| Formula | Case | Theory | Force pulling the Mg back (at 33.73 fs) [eV/Å] | Force pulling the Mg back (at 40.17 fs) [eV/Å] | Force pulling the Mg back (at 48.38 fs) [eV/Å] | Force pulling the Mg back (at 55.83 fs) [eV/Å] | Force pulling the Mg back (at 66.33 fs) [eV/Å] | Force pulling the Mg back (at 75.33 fs) [eV/Å] |
|---|---|---|---|---|---|---|---|---|
| hydroxylated MgO(111), with 13.1 bridging OH per nm² | recoil ejection of Mg from the surface, 0.91 nm² slab at 0 K, Mg launched at 22.13 eV along the outward normal from 2.02 Å below the top atom, 6 bonds to substrate O, single run | r²SCAN molecular dynamics | 3.15 | 2.77 | 2.01 | 1.46 | 1.06 | 0.68 |